crystal & space group & method & Curie Weiss temperature [K] \\
\hline
francium sodium iron fluoride Fr2NaFeF6 & Fm-3m, no. 225 & r²SCAN+U & -2.5 \\